DFT results

1. wurtzite zinc(II) oxide (P6₃mc), C-for-O substitution (CO), charge state -1, Cs symmetry: RPBE at r2SCAN's lattice average distance between the defect C atom and 4 neighboring Zn atoms 1.938 angstrom